DFT results

r2SCAN meta-GGA gives CaTeF6 (space group Fm-3m) a magnetic moment of 0.00 μ_B/atom.

r2SCAN meta-GGA gives La3PdIn (space group #221) a magnetic moment of 0.00 μ_B/atom.

evGW0 from r2SCAN gives ordered Zr0.75Ti0.25O2 (space group #121) a minimum direct band gap (evGW0) of 5.95 eV.

r2SCAN meta-GGA gives Hf3InN (space group #221) a heat of formation of -0.80 eV atom⁻¹.

r2SCAN meta-GGA gives Ba3CrS5 (space group #193) a crystal density of 4.61 g/cc, an energy relative to competing phases of 74 meV per atom, a cohesive energy of 4.55 eV atom⁻¹ and a density of states at the Fermi level of 0.07 per eV per atom.

r2SCAN meta-GGA gives Cs2MgH4 (space group #139) a magnetic moment of 0.00 μ_B/atom.

r2SCAN meta-GGA predicts that the (331) surface of C15 HfCo2 (space group Fd-3m) has a workfunction of 3.88 eV.

HSE06 hybrid DFT gives Cu2CdGeTe2Se2 (space group #5) a calculated band-gap energy of 0.74 eV.